{"formula": "O vacancy with added H and F near the interface of orthorhombic Hf0.5Zr0.5O2(100) on amorphous SiO2", "case": "depth into orthorhombic Hf0.5Zr0.5O2 from interface 1: 0.3 Å", "xc": "HSE06 hybrid DFT", "remark": "one site in one model; this method missed its lab check", "E_t − E_V (+2/0, o-Hf0.5Zr0.5O2) [eV]": 3.59, "E_t − E_V (0/-2, o-Hf0.5Zr0.5O2) [eV]": 5.08}